Computed values

C2H6/TiN(111) (Ti-terminated, clean), molecular adsorption, coverage 1.08 nm⁻²; rev-vdW-DF2 (remark: the same calculation in r2SCAN+rVV10 missed its lab check; at best metastable, as a reacted form is lower in r2SCAN+rVV10); adsorption energy (negative if bound): -0.23 eV